{"formula": "SiC", "sg": "P63mc", "case": "4H polytype, in compression along [2-1-10], other stresses relaxed", "xc": "r2SCAN", "remark": "past the first instability in r2SCAN", "lowest elastic wave modulus when strained 18% in compression [GPa]": -11.1, "lowest elastic wave modulus when strained 20% in compression [GPa]": -31.5}
{"formula": "GaAs", "sg": "F-43m", "case": "in shear on (110) along [001], other stresses relaxed", "xc": "r2SCAN", "ρv² of the slowest elastic wave under 28% shear strain [GPa]": 4.6}